amorphous HfO2 with 6.7 OH per nm², C atom (in C8H24N4Ta; bonded to 3 H and N; one of 8 alike) of the adsorbed product of the step O-H* + Ta(NMe2)5 → O-Ta(NMe2)4* + HNMe2, coverage 0.84 per nm² by r2SCAN ΔSCF on r2SCAN+rVV10 geometries (remark: its lab check passed, but had no case like this; one small patch, and a learned potential made the glass; the product may have lower forms) -> C 1s core-level binding energy (CLBE, from the surface's pre-adsorption vacuum level, aligned to one measured peak) 290.41 eV
bare Ru(0001), C atom (bonded to O and 2 C; one of 3 alike) of intact adsorbed Ru(acac)3, coverage 0.63 per nm² by RPBE ΔSCF on r2SCAN+rVV10 geometries (remark: its lab check passed, but had no case like this; partly dissociated, with a bond stretched by over 18%) -> C 1s BE (vs. E$_F$, one-point calibration to experiment) 285.82 eV
hydroxylated α-cristobalite SiO$_2$(101) (single silanols, 4.9 OH/nm²), C atom (in CH3Cl3W; bonded to 3 H and W) of the adsorbed product of the step O-WCl4* + AlMe3 → O-WMeCl3* + AlMe2Cl (earlier: WCl5 binds at O-H and loses Cl as HCl), surface concentration Γ = 0.61 nm⁻² by PBEsol ΔSCF on r2SCAN+rVV10 geometries (remark: its lab check passed, but had no case like this; the product may have lower forms) -> C 1s core-level binding energy (CLBE, from the surface's pre-adsorption vacuum level, aligned to one measured peak) 289.49 eV